Formula & Symmetry & Case & Functional & Remark & Result \\
\hline
sinoite (Si$_2$N$_2$O) & - & antisite nitrogen on the oxygen sublattice paired with a carbon atom occupying a nitrogen lattice site, spin-1/2 center with charge +1 and roughly C1 symmetry & r2SCAN on HSE06 geometries & - & total spin population on the C atoms 0.27 electrons; total spin population on the N atoms 0.58 electrons; total spin population on the O atoms 0.01 electrons; total spin population on the Si atoms 0.13 electrons \\
4H-SiC & - & antisite silicon on the carbon sublattice paired with a magnesium atom occupying a silicon lattice site, polytype: 4H, defect charge: +1, total spin: 1/2, Si site: hexagonal, C site: quasi-cubic, approx. defect point group: Cs & r2SCAN on HSE06 geometries & this charge is never the stable one & total spin population on the C atoms 0.43 electrons; total spin population on the Mg atoms 0.00 electrons; total spin population on the Si atoms 0.57 electrons \\
m-HfO$_2$ & - & lutetium atom occupying a hafnium lattice site paired with a carbon atom occupying an oxygen lattice site, defect charge 0, S = 1/2, O position (3 × Hf, d$_{avg}$ = 2.08 Å), ~C1 point symmetry & PBEsol on HSE06 geometries & - & total spin population on the C atoms 0.66 electrons; total spin population on the Hf atoms 0.09 electrons; total spin population on the Lu atoms 0.00 electrons; total spin population on the O atoms 0.24 electrons \\
monoclinic ZrO2 & P21/c & C on O's site next to Ge on Zr's site, charge -1, spin 1/2, on the O site with 4 Zr at a mean 2.21 Å, about C1 symmetry & DD-PBE0 on HSE06 geometries & this charge is never the stable one & total spin population on the C atoms 0.73 electrons; total spin population on the Ge atoms 0.00 electrons; total spin population on the O atoms 0.17 electrons; total spin population on the Zr atoms 0.10 electrons \\
cubic diamond (C) & - & oxygen substitutional paired with a magnesium substitutional, charge q = 0, electron spin 1, symmetry ≈ Cs & DD-PBE0 on HSE06 geometries & the ground state is unsure & total spin population on the C atoms 1.83 electrons; total spin population on the Mg atoms 0.07 electrons; total spin population on the O atoms 0.10 electrons \\